DFT-HSE06 predicts that V_O near the orthorhombic Hf0.5Zr0.5O2(100)/amorphous Al2O3 interface (0.0 Å from interface 1 in a-Al2O3, coordinated by 2 Al, 1 Hf and 1 Zr) (remark: one site in one model; one charge is only metastable; the glass itself may hold the carrier; this method missed its lab check; includes rebonding) has a vertical level above valence band of orthorhombic Hf0.5Zr0.5O2 (charge -2 to -1) of 4.74 eV, a relaxation energy after the vertical transition (charge -2 to -1) of 1.00 eV and a mass-weighted displacement ΔQ between the charge states (-1/-2) of 4.2 amu^½ Å.
DFT-HSE06 predicts that an O vacancy near the interface of orthorhombic Hf0.5Zr0.5O2(100) on amorphous SiO2 (5.7 Å into the amorphous SiO2 from interface 1, at a site bonded to 2 Si) (remark: one site in one model; a metastable level; includes a wider rearrangement of the stack; not converged with the cell's size; this method missed its lab check; includes rebonding) has a vertical level above valence band of orthorhombic Hf0.5Zr0.5O2 (charge 0 to +1) of 0.24 eV, a relaxation energy after the vertical transition (charge 0 to +1) of 2.75 eV and a mass-weighted displacement ΔQ between the charge states (+1/0) of 21.5 amu^½ Å.